When intermetallic Nb3W [Fm-3m] is calculated with GGA-PBE, the DOS within ~0.4 eV of EF is 1.045 states/eV per atom, the maximum zone-centre vibrational frequency of the computational cell is 228.3 cm⁻¹, the ħω_p (directional average) is 8.438 eV, the directionally averaged resistivity–mean free path product is 4.931 10⁻¹⁶ Ω m² and the mixing energy relative to Nb and W in the Im-3m structure is -27.68 meV per atom.
When In substituting for Cr in NbMo2CrN4 [P-6m2] (1 in 4) is calculated with GGA-PBE, the DOS within ~0.4 eV of EF is 0.363 states/eV per atom.
We ran GGA-PBE on the gadolinium indium nitride Gd3InN [Pm-3m] (remark: doubtful) and found that its DOS within ~0.4 eV of EF is 0.788 states/eV per atom and its spin polarization near EF is -49.26 %.
We ran GGA-PBEsol on a Cu-for-Co substitution (CuCo) (site 1 of 2) in iridium cobalt nickel silicide IrCo2NiSi4 [Pm] (substituted fraction x = 1/8) and found that its DOS within ~0.4 eV of EF is 0.324 states/eV per atom.
When intermetallic Al2Cu [Pmmm] is calculated with r2SCAN+D4, the DOS within ~0.4 eV of EF is 0.312 states/eV per atom.
We ran LAK on a Ga-for-B substitution (GaB) in hexagonal B2Re [P63/mmc] (substituted fraction x = 1/16) and found that its DOS within ~0.4 eV of EF is 0.203 states/eV per atom.
We ran LDA on the tantalum molybdenum carbide Ta2MoC3 [C2/m] and found that its DOS within ~0.4 eV of EF is 0.392 states/eV per atom.
We ran r²SCAN on ordered Si0.5Sn0.375Ge0.125 [P-43m] and found that its DOS within ~0.4 eV of EF is 0.023 states/eV per atom.
When intermetallic Mn4Fe8Co3Ni [I4mm] is calculated with r²SCAN, the DOS within ~0.4 eV of EF is 0.627 states/eV per atom, the spin polarization near EF is -51.05 %, the largest atomic spin magnetic moment is 3.404 Bohr magnetons and the E_mix (ref. MnFe2Co and MnFe2Ni, both P4mm) is -5.272 meV per atom.
When Sb substituting for Sn (next to 1 Ge and 3 Si) in Sn4GeSi3 [Pm] (25% Sb) is calculated with revTPSS, the DOS within ~0.4 eV of EF is 0.256 states/eV per atom.
When intermetallic MoRu4 [P-6m2] is calculated with LDA (VWN), the DOS within ~0.4 eV of EF is 0.910 states/eV per atom.
When a neutral Cu monovacancy (VCu) in AsCuO6Sr2 [Fm-3m] (cell size N_atoms = 40) is calculated with GGA-PBEsol (remark: doubtful), the DOS within ~0.4 eV of EF is 0.646 states/eV per atom.
When a N-for-C substitution (NC) (site 1 of 7) in C7GeSi8 [Pm] (x_N = 7.14%) is calculated with GGA-PBEsol (remark: doubtful: the cells may differ in a second way, such as a distortion that only some of them made, so their differences needn't come from the stated change), the DOS within ~0.4 eV of EF is 0.124 states/eV per atom.
When the niobium vanadium selenide Nb4VSe8 [P63/mmc] is calculated with GGA-PBEsol, the DOS within ~0.4 eV of EF is 0.408 states/eV per atom, the spin polarization near EF is 29.96 % and the largest atomic spin magnetic moment is 1.540 Bohr magnetons.
We ran r²SCAN on MnRhP4 [P2/m] and found that its DOS within ~0.4 eV of EF is 0.249 states/eV per atom, its spin polarization near EF is -32.31 % and its largest atomic spin magnetic moment is 0.260 Bohr magnetons.
When a sheet of yttrium chloride YCl is calculated with GGA-PBEsol (remark: doubtful), the DOS within ~0.4 eV of EF is 1.063 states/eV per atom.
When intermetallic TiPt3 [Cmmm] ((110) biaxial strain, ε∥ = -0.5%) is calculated with revPBE, the DOS within ~0.4 eV of EF is 0.538 states/eV per atom.
When a Ga-for-Nb substitution (GaNb) in C4NbSi3 [P3m1] (substituted fraction x = 1/4) is calculated with LDA, the DOS within ~0.4 eV of EF is 0.151 states/eV per atom.
When the titanium molybdenum selenide TiMoSe4 [P-6m2] is calculated with LDA+SOC (remark: doubtful: the average over energy may be far from the value at the Fermi level itself, and can even change the other way), the DOS within ~0.4 eV of EF is 0.327 states/eV per atom.
When intermetallic LiAu3 [Fmmm] is calculated with LDA, the DOS within ~0.4 eV of EF is 0.226 states/eV per atom.
We ran GGA-PBEsol on intermetallic MgLaGa [P31m] and found that its DOS within ~0.4 eV of EF is 0.536 states/eV per atom.
When rocksalt HfN [Fm-3m] is calculated with WC, the DOS within ~0.4 eV of EF is 0.316 states/eV per atom.
We ran rVV10 on Ga substituting for Ge (site 1 of 2) in SnGe2Sb2Te6 [Cm] (1 in 6) and found that its DOS within ~0.4 eV of EF is 0.222 states/eV per atom.
We ran r²SCAN on a neutral Ge-on-Au antisite (GeAu) in scandium gold germanide ScAuGe [P63mc] (cell size N_atoms = 36) and found that its DOS within ~0.4 eV of EF is 0.310 states/eV per atom.